Relaxed structures from a DFT study of W on Mg's site in Mg3CdTe4 (P-43m)

They can include metastable forms and reference structures, such as a clean host or a free molecule. Learned potentials proposed many of the starting structures, and made any amorphous part.

A periodic cell (Cd6Mg17Te24W, charge -1, net moment 5 μB), relaxed in DD-RSH-CAM:
48
Lattice="6.4584 -6.4584 6.4584 6.4584 -6.4584 -6.4584 6.4584 12.9167 0" pbc="T T T"
Te 8.083 -4.845 -4.85
Te 11.253 -1.63 -4.835
Te 11.282 4.812 -4.847
Mg 9.642 -6.451 -3.253
W 6.454 -3.24 -3.228
Mg 12.885 -3.213 -3.236
Mg 9.638 -0.015 -3.227
Mg 12.91 3.231 -3.238
Mg 9.717 6.458 -3.227
Te 11.239 -4.796 -1.667
Te 11.265 1.636 -1.653
Te 8.089 4.804 -1.656
Te 8.082 -1.614 -1.626
Te 14.541 -1.64 -1.641
Te 4.807 1.641 -1.639
Te 14.55 4.798 -1.64
Te 11.274 8.058 -1.626
Mg 9.712 -9.684 0.008
Cd 12.853 -6.46 -0.025
Mg 3.265 -3.254 -0.022
Mg 9.631 -3.221 -0.022
Mg 16.136 -3.237 -0.001
Cd 0.045 -0.019 -0.03
Cd 6.457 -0.006 -0.008
Cd 12.894 -0.003 -0.004
Mg 3.186 3.211 0.006
Mg 9.676 3.22 -0.004
Cd 6.462 6.441 -0.005
Cd 12.898 6.445 -0.01
Te 11.276 -8.092 1.614
Te 8.085 -4.837 1.64
Te 14.53 -4.827 1.612
Te 11.264 -1.65 1.632
Te 4.809 -1.638 1.641
Te 14.56 1.614 1.623
Te 8.089 8.092 1.632
Te 8.081 1.655 1.652
Te 11.27 4.788 1.653
Mg 9.713 -6.482 3.203
Mg 6.448 -3.237 3.215
Mg 12.9 -3.249 3.221
Mg 9.671 -0.011 3.221
Mg 12.923 3.195 3.22
Mg 9.682 6.454 3.222
Te 8.077 -1.633 4.812
Te 11.271 1.621 4.819
Te 14.575 4.777 4.786
Te 11.277 8.076 4.813

A periodic cell (Cd6Mg17Te24W, charge -2, net moment 4 μB), relaxed in DD-RSH-CAM:
48
Lattice="6.4584 -6.4584 6.4584 6.4584 -6.4584 -6.4584 6.4584 12.9167 0" pbc="T T T"
Te 8.14 -4.818 -4.825
Te 11.273 -1.626 -4.83
Te 11.311 4.81 -4.843
Mg 9.681 -6.465 -3.246
W 6.467 -3.229 -3.239
Mg 12.901 -3.201 -3.229
Mg 9.663 0.014 -3.244
Mg 12.936 3.237 -3.229
Mg 9.72 6.44 -3.244
Te 11.254 -4.781 -1.664
Te 8.133 -1.626 -1.656
Te 11.272 1.653 -1.652
Te 8.115 4.789 -1.659
Te 11.252 8.089 -1.665
Te 8.122 11.235 -1.667
Te 8.104 -8.105 -1.644
Te 14.56 -1.645 -1.633
Te 4.819 1.638 -1.64
Mg 9.704 -9.684 -0.004
Cd 12.83 -6.47 -0.004
Mg 3.275 -3.241 -0.007
Mg 9.644 -3.224 -0.002
Mg 16.152 -3.234 0.017
Cd 0.093 0.005 -0.003
Cd 6.508 -0.011 -0.019
Cd 12.887 -0.012 0.006
Mg 3.215 3.225 -0.008
Mg 9.691 3.223 0.019
Cd 6.503 6.451 0.002
Cd 12.864 6.459 -0.023
Te 11.242 -8.103 1.638
Te 8.081 -4.825 1.64
Te 14.529 -4.816 1.613
Te 4.835 -1.639 1.639
Te 14.563 1.621 1.63
Te 11.255 -1.651 1.661
Te 8.103 1.668 1.68
Te 11.269 4.782 1.684
Te 8.128 8.101 1.659
Mg 9.695 -6.458 3.21
Mg 6.458 -3.232 3.22
Mg 12.905 -3.248 3.228
Mg 12.932 3.195 3.23
Mg 9.671 -0.01 3.251
Mg 9.708 6.462 3.255
Te 4.847 -4.83 4.833
Te 8.073 -1.634 4.826
Te 11.282 1.63 4.827

A periodic cell (Cd6Mg17Te24W), relaxed in DD-RSH-CAM:
48
Lattice="6.4584 -6.4584 6.4584 6.4584 -6.4584 -6.4584 6.4584 12.9167 0" pbc="T T T"
Cd 6.457 -6.449 -6.451
Te 8.031 -4.772 -4.766
Te 11.28 -1.641 -4.831
Te 8.074 1.635 -4.823
Te 11.279 4.808 -4.825
Mg 9.66 -0.021 -3.253
Mg 9.694 6.464 -3.254
Mg 9.662 -6.462 -3.217
W 6.45 -3.24 -3.239
Mg 12.914 3.21 -3.235
Te 4.868 -4.763 -1.708
Te 8.027 -1.712 -1.708
Te 14.548 -1.655 -1.653
Te 11.256 1.613 -1.658
Te 8.098 4.825 -1.66
Te 11.272 -4.839 -1.631
Te 4.804 1.642 -1.625
Te 14.551 4.799 -1.628
Cd 12.901 -6.487 0.012
Mg 9.657 -3.255 -0.012
Mg 3.238 -3.22 -0.015
Mg 16.136 -3.239 0
Cd 6.457 -0.029 -0.03
Cd 12.901 -0.021 -0.021
Mg 3.204 3.236 0.009
Mg 9.677 3.22 -0.021
Mg 16.151 3.208 0.007
Cd 6.457 6.456 -0.018
Cd 12.9 6.469 -0.03
Te 8.089 -4.845 1.64
Te 11.251 -1.651 1.617
Te 4.805 -1.629 1.64
Te 8.082 1.624 1.612
Te 14.533 1.624 1.625
Te 11.271 4.819 1.611
Te 8.103 8.094 1.617
Te 11.323 -8.163 1.697
Mg 9.693 -6.469 3.24
Mg 6.448 -3.235 3.219
Mg 12.893 -3.228 3.225
Mg 9.674 -0.003 3.215
Mg 6.446 3.207 3.219
Mg 12.905 3.231 3.216
Mg 9.681 6.447 3.214
Te 8.085 -1.642 4.81
Te 11.267 1.634 4.809
Te 14.542 4.82 4.82
Te 11.27 8.087 4.809

A periodic cell (Cd6Mg17Te24W, net moment 4 μB), relaxed in DD-RSH-CAM:
48
Lattice="6.4584 -6.4584 6.4584 6.4584 -6.4584 -6.4584 6.4584 12.9167 0" pbc="T T T"
Cd 6.455 -6.455 -6.417
Te 11.294 -1.641 -4.823
Te 8.079 1.651 -4.832
Te 11.271 4.783 -4.833
Te 8.122 -4.881 -4.713
Mg 9.734 0.055 -3.279
Mg 9.622 6.388 -3.286
Mg 9.749 -6.535 -3.209
W 6.461 -3.237 -3.237
Mg 12.945 3.228 -3.241
Te 8.123 -1.596 -1.759
Te 11.236 8.051 -1.777
Te 14.547 -1.642 -1.656
Te 11.28 -11.275 -1.608
Te 8.124 -8.126 -1.618
Te 11.29 -4.851 -1.626
Te 4.777 1.652 -1.619
Te 11.294 1.662 -1.644
Te 8.063 4.785 -1.645
Mg 3.242 -3.242 -0.071
Mg 9.656 -3.226 -0.065
Cd 6.464 -0.014 -0.059
Cd 12.891 6.468 -0.076
Mg 16.133 -3.243 -0.025
Cd 12.892 -0.022 -0.018
Mg 9.677 3.223 -0.001
Cd 6.46 6.457 -0.015
Mg 9.701 -9.698 0.061
Cd 12.892 -6.496 0.055
Mg 3.196 3.218 0.061
Te 8.053 -4.801 1.581
Te 4.846 -1.676 1.584
Te 11.237 -1.653 1.614
Te 8.086 1.612 1.624
Te 14.515 1.62 1.628
Te 11.268 4.843 1.612
Te 8.117 8.099 1.606
Te 11.234 -8.07 1.763
Mg 6.45 -3.24 3.227
Mg 12.873 -3.242 3.217
Mg 9.661 -0.025 3.237
Mg 6.455 3.205 3.226
Mg 12.892 3.235 3.21
Mg 9.689 6.468 3.229
Mg 9.606 -6.397 3.251
Te 11.269 1.624 4.802
Te 14.518 4.827 4.818
Te 8.071 -1.662 4.854
